| Compound | Symmetry | Theory | B0 [GPa] |
|---|---|---|---|
| ScSi | Pnma | PET-OMAD-S (machine-learned potential) | 102 |
| Ti2IrRh3Sn2 | C222 | PET-MAD-S 1.6 (machine-learned potential) | 182 |
| ScZr2N3 | Immm | PET-MAD-S 1.6 (machine-learned potential) | 219 |
| KNaMg2As2 | P4mm | PBEsol | 31 |
| In4Al2NSb5 | Pm | PBEsol | 51 |
| Hg2I4BrCl | P1 | rVV10 | 13 |
| SrPtZn2 | R-3m | PBEsol | 65 |
| BeAg2SnS4 | I-42m | PBEsol | 70 |
| BaNi2Si2 | C2/m | MACE-MPA-0 (machine-learned potential) | 72 |
| CaAuN | P4_2/mmc | PET-MAD-S 1.6 (machine-learned potential) | 92 |
| CuPd3Ni4 | R-3m | MACE-MPA-0 (machine-learned potential) | 171 |
| Nb2MoO8 | P1 | PBEsol | 145 |